Simulation summary

Calculations on tetragonal GdFeCoSi2 (I-4m2, #119) with r2SCAN yield a magnetic moment at the Gd site of 7.11 μ_B, a magnetic moment at the Fe site of -0.98 μ_B and a magnetic moment at the Co site of 0.63 μ_B.